formula & space group & case & theory & remark & WF [eV] \\
\hline
TaCrN (10-10) surface & P31m, no. 157 & 17.5 Å thin film & r2SCAN & doubtful: a missing or small moment may come from starting with too little spin, or none & 4.10 \\
RhCo4Al5 (110) surface & P4/mmm, no. 123 & 8.1 Å thin film & r2SCAN+rVV10 & - & 5.00 \\